rhombohedral BTO in #160, +4.5% biaxial strain parallel to (0001)
functional: PBEsol
ΔE vs. the undeformed cell: 43.83 meV per atom
mean in-plane stress (negative in compression): 11.06 GPa

thortveitite-type Mg2As2O7 in C2/m, +1% uniaxial strain along [100]
functional: PET-OMat-S (machine-learned potential)
ΔE vs. the undeformed cell: 0.368 meV per atom
uniaxial normal stress (compression negative): 0.967 GPa

monoclinic Mg6SnZnSe8 in #12, -1% biaxial strain parallel to (001)
functional: PBE
ΔE vs. the undeformed cell: 1.640 meV per atom
mean in-plane stress (negative in compression): -1.211 GPa

tetragonal Pb3S2Se in #139, uniaxially strained by +1.5% along [001], zero transverse strain
functional: PET-OMAD-S (machine-learned potential)
ΔE vs. the undeformed cell: 2.289 meV per atom
uniaxial normal stress (compression negative): 1.775 GPa

tetragonal Ga2NP in #115, -2.4% axial strain in the [100] direction
functional: SCAN
ΔE vs. the undeformed cell: 4.337 meV per atom
uniaxial normal stress (compression negative): -4.156 GPa

hexagonal titanium orthosilicate in #187, +0.5% axial strain in the [11-20] direction
functional: LDA
ΔE vs. the undeformed cell: 0.120 meV per atom
uniaxial normal stress (compression negative): 0.381 GPa

tetragonal ordered Sc0.5Ga0.5N in #123, -0.5% biaxial strain parallel to (100)
functional: PBE
ΔE vs. the undeformed cell: 0.773 meV per atom
mean in-plane stress (negative in compression): -2.220 GPa

HfSn2 in P6222, +1.2% biaxial strain in the (0001) plane
functional: r²SCAN+SOC
remark: doubtful
ΔE vs. the undeformed cell: 4.387 meV per atom

rhombohedral Al2CTe in #160, sheared by +3% between the [1-100] and [0001] axes
functional: PET-OMat-S (machine-learned potential)
ΔE vs. the undeformed cell: 0.988 meV per atom
shear stress σs: 0.571 GPa

orthorhombic MnCoNi2 in #47, +1% axial strain in the [001] direction
functional: CHGNet 0.3.0 (machine-learned potential)
ΔE vs. the undeformed cell: 0.573 meV per atom
uniaxial normal stress (compression negative): 1.498 GPa

rhombohedral Hg3Zn2Se2Te3 in #160, uniaxially strained by +2.4% along [11-20], zero transverse strain
functional: PBE
ΔE vs. the undeformed cell: 3.220 meV per atom
uniaxial normal stress (compression negative): 1.366 GPa

trigonal PbSi3C3Sn in #156, -1.6% biaxial strain parallel to (0001)
functional: r²SCAN+rVV10
ΔE vs. the undeformed cell: 10.65 meV per atom
mean in-plane stress (negative in compression): -7.227 GPa

orthorhombic YbScSi2 in #38, (100) biaxial strain, ε∥ = +1.5%, ε⊥ = 0
functional: MACE-MPA-0 (machine-learned potential)
ΔE vs. the undeformed cell: 4.535 meV per atom
mean in-plane stress (negative in compression): 2.307 GPa

trigonal GaBP2 in #156, +1% biaxial strain parallel to (0001)
functional: PBEsol
ΔE vs. the undeformed cell: 2.458 meV per atom
mean in-plane stress (negative in compression): 2.481 GPa

CdHgSTe in R3m, +3% biaxial strain in the (0001) plane
functional: PET-OMAD-S (machine-learned potential)
ΔE vs. the undeformed cell: 12.62 meV per atom
mean in-plane stress (negative in compression): 2.172 GPa

orthorhombic ordered Cd0.5Zn0.5Te in #25, +1.5% biaxial strain parallel to (001)
functional: bond-order (force field)
ΔE vs. the undeformed cell: 2.353 meV per atom
mean in-plane stress (negative in compression): 0.816 GPa

InAl3O6 in R3, +1.5% biaxial strain in the (10-10) plane, other dimensions held
functional: MACE-MPA-0 (machine-learned potential)
ΔE vs. the undeformed cell: 6.214 meV per atom
mean in-plane stress (negative in compression): 6.529 GPa

Zr3N2O3 in Cmc21, -1.5% biaxial strain in the (001) plane
functional: PET-OMAD-S+D3(BJ) (machine-learned potential)
ΔE vs. the undeformed cell: 7.408 meV per atom
mean in-plane stress (negative in compression): -5.684 GPa

cubic tungsten dinitride in #227, +4.5% axial strain in the [001] direction
functional: PBEsol
ΔE vs. the undeformed cell: 9.639 meV per atom
uniaxial normal stress (compression negative): 2.831 GPa

α-germanium telluride in #160, (0001) biaxial strain, ε∥ = -2.4%, ε⊥ = 0
functional: LDA
ΔE vs. the undeformed cell: 13.18 meV per atom
mean in-plane stress (negative in compression): -3.563 GPa

cubic manganese diselenide in #205, (001) biaxial strain, ε∥ = +3%, ε⊥ = 0
functional: PBEsol
remark: not the ground state; doubtful
ΔE vs. the undeformed cell: 28.05 meV per atom

cubic ZrSn3C4 in #215, +1.5% axial strain in the [001] direction
functional: LDA
remark: doubtful: it includes the strain energy of another functional's geometry
ΔE vs. the undeformed cell: 2.598 meV per atom

PbSnNF, freestanding sheet, biaxial in-plane strain ε = -2.4%
functional: PBEsol
ΔE vs. the undeformed cell: 8.998 meV per atom
average in-plane stress (tensile positive): -1.462 N/m

Ag5LiF6 in P-3m1, -3% biaxial strain in the (0001) plane, other dimensions held
functional: PET-MAD-S 1.6 (machine-learned potential)
ΔE vs. the undeformed cell: 9.656 meV per atom
mean in-plane stress (negative in compression): -4.191 GPa